First-principles data

formula & space group & theory & bulk modulus K [GPa] \\
\hline
Pt2Zn & P63/mmc & DFT-PBEsol & 221 \\